r2SCAN run on ordered Hf₀.₂₅Zr₀.₅Ti₀.₂₅O₂ (Cm) finished: shortest center-to-vertex distance in the Ti coordination polyhedron = 1.924 Å, longest Ti bond length in the first coordination shell = 2.017 Å